DFT results

## ClOTm (P4/nmm)
PBE results
remark: 4f levels left out
calculated least direct gap: 4.82 eV

## LiNaS (P-43m)
r2SCANh results
calculated least direct gap: 4.31 eV
density: 1.80 g/cm³
energy above competing phases: 56 meV/atom